{"formula": "Al₂ZnO₄ spinel", "sg": "Fd3̄m", "case": "Pt_Zn, 1/4 substitution", "xc": "r²SCAN+rVV10", "total spin magnetic moment of the cell [Bohr magnetons]": 2, "largest atomic spin magnetic moment [Bohr magnetons]": 1.149}
{"formula": "ordered ZnSe₀.₂₅Te₀.₇₅", "sg": "P3m1", "case": "neutral Znᵢ, 32-atom host supercell", "xc": "PBEsol", "remark": "doubtful", "total spin magnetic moment of the cell [Bohr magnetons]": 0.138, "largest atomic spin magnetic moment [Bohr magnetons]": 0.041}
{"formula": "HfMnF₆", "sg": "Fm3̄m", "case": "neutral Hf_Mn, 32-atom host supercell", "xc": "r²SCAN+rVV10", "total spin magnetic moment of the cell [Bohr magnetons]": 16.96, "largest atomic spin magnetic moment [Bohr magnetons]": 4.434}
{"formula": "wurtz-stannite GaCd₂AgS₄", "case": "Co_Ga, 1/4 substitution", "xc": "N12", "remark": "doubtful: the moment doesn't fit the electron count, so bands are partly filled on this k-mesh", "total spin magnetic moment of the cell [Bohr magnetons]": 3.869, "largest atomic spin magnetic moment [Bohr magnetons]": 2.299}
{"formula": "ordered GeS₁.₅Se₀.₅", "sg": "Cm", "case": "P_S (site 2 of 3), doped with 16.7% phosphorus", "xc": "SCAN+rVV10", "total spin magnetic moment of the cell [Bohr magnetons]": 1, "largest atomic spin magnetic moment [Bohr magnetons]": 0.329}
{"formula": "MgMoN2", "sg": "P63/mmc", "case": "Cr substituting for Mg, 1 in 8", "xc": "LDA (VWN)", "total spin magnetic moment of the cell [Bohr magnetons]": 4, "largest atomic spin magnetic moment [Bohr magnetons]": 2.957}
{"formula": "hexagonal Ga2S3", "sg": "P61", "case": "Mn substituting for Ga (site 1 of 2), 1 in 12", "xc": "PBEsol", "total spin magnetic moment of the cell [Bohr magnetons]": 4, "largest atomic spin magnetic moment [Bohr magnetons]": 3.481}
{"formula": "NbLiO₂", "sg": "P6₃/mmc", "case": "Co_Nb, 1/8 substitution", "xc": "PBEsol", "remark": "doubtful: the moment doesn't fit the electron count, so bands are partly filled on this k-mesh", "total spin magnetic moment of the cell [Bohr magnetons]": 3.625, "largest atomic spin magnetic moment [Bohr magnetons]": 2.268}